First-principles data

Calculations on the reaction AsH3(g) → AsH2* + H* (dissociative adsorption) at the two atoms of one dimer (bare Ge and bare Ge) on otherwise Cl-passivated Ge(001)-2×1 surface (2.56 nm² cell) with r²SCAN+rVV10 yield an As-Ge internuclear distance across the new bond in the optimized product structure of 2.43 Å and a H-Ge internuclear distance across the new bond in the optimized product structure of 1.53 Å.